Calculations on the (110) face of Ag$_3$CoZn$_4$ (space group P4/mmm, #123) (4.0 Å film) with DFT-HSE06 yield a density of states within about 0.2 eV of the Fermi level of 0.253 states/eV per atom, a spin polarisation near the Fermi level of 1.84 % and a largest spin moment on one atom of 1.970 μB.
Calculations on the (010) face of AsCuFr (space group C2/m, #12) (8.3 Å film) with DFT-HSE06 (remark: doubtful: it includes the strain energy of another functional's geometry) yield a surface energy of 0.61 J/m².
With DFT-PBEsol, we obtain for the (11-20) face of Be$_2$HgTe$_4$Zn (space group P3m1, #156) (8.3 Å film) a surface energy of 0.20 J/m².
With DFT-PBEsol, we obtain for Zr replacing Ta (Zr$_{\mathrm{Ta}}$) in K$_3$O$_9$ScTa$_2$ (space group P-3m1, #164) (1 in 6) a substitution energy of 1.65 eV.
With DFT-PBEsol, we obtain for Zr2MnRh (space group P4/mmm) a bulk modulus of 178 GPa.
With MACE-MPA-0 (machine-learned potential), we obtain for Al$_3$Au$_2$Hf$_2$RhZr (space group Amm2, #38) (remark: without LO-TO splitting) a highest zone-center phonon frequency of 317 cm⁻¹.
With HISS+SOC, we obtain for the (001) face of Cs$_3$FH$_2$ (space group Immm, #71) (13.0 Å film) a calculated smallest direct gap of 3.820 eV.
With DFT-r2SCAN, we obtain for Ge substituting for P (site 2 of 2) in GaAl6P4As3 (space group Imm2) (1 in 8) a calculated widest gap near the Fermi level of 1.208 eV and a calculated gap between filled and empty levels of 0.000 eV.
With MACE-MPA-0 (machine-learned potential), we obtain for Ba$_2$Ge$_3$O$_{14}$SiZn$_4$ (space group Pm, #6) a bulk modulus of 83 GPa.
Calculations on Ba5Ag3 (space group Fmmm) with r²SCAN+D4 yield a density of states within about 0.4 eV of the Fermi level of 0.979 states/eV per atom.
With SCAN, we obtain for the (010) face of AlGaS$_3$ (space group Pnma, #62) (7.1 Å film) (remark: doubtful: it includes the strain energy of another functional's geometry) a surface energy of 0.49 J/m².
Calculations on In replacing Si (In$_{\mathrm{Si}}$) in Gd$_2$O$_7$Si$_2$ (space group C2/m, #12) (1 in 6) with DFT-PBEsol yield a substitution energy of 7.41 eV.
Calculations on neutral interstitial Cs (Cs$_{\mathrm{i}}$) in Br$_6$CdCsY (space group P312, #149) (27-atom cell, from the pure elements) with MACE-MPA-0 (machine-learned potential) (remark: doubtful) yield a formation energy of -1.43 eV.
Calculations on As$_2$CoMo (space group P6$_3$/mmc, #194) with r²SCAN+rVV10 yield a density of states within about 0.2 eV of the Fermi level of 0.497 states/eV per atom.
With DFT-r2SCAN, we obtain for the (100) face of BaCa$_3$Pd (space group I4mm, #107) (5.7 Å film) a surface energy of 0.44 J/m².
Calculations on a (001) thin film of HfO$_8$Ti$_2$V (about 10 Å thick (on the ordered crystal's own axes), with S for the outermost O) with HISS (remark: doubtful: this k-mesh is coarse for a metal) yield a work function of 6.36 eV.